orthorhombic Hf4AuZn3 [Pmm2], point defect Au_i^{0}, 32 atoms per supercell, pure elements as reference; r2SCAN (remark: doubtful: a label or description may not fit the structure that was computed); formation energy E_f 0.81 eV